Computed values

| Compound | Symmetry | Case | Method | Result |
|---|---|---|---|---|
| Sc2HfIr2 | P-3m1 | +0.75% uniaxial strain along [11-20] | r2SCAN | lattice parameter a 4.477 Å; c-axis lattice parameter 5.660 Å; crystallographic density D_x 10.98 g/cm^3; average nearest-neighbor distance ⟨d_NN⟩ 2.753 Å; d_min(Sc–first shell) 2.783 Å; longest Sc bond length in the first coordination shell 3.249 Å |
| Sc2ZnO4 | R3m | 8 GPa | RS-DDH | calculated E_gap 5.18 eV |